Computed values

We ran r²SCAN+U+rVV10 on TiBr3 (P-1) and found that its bulk modulus is 17 GPa.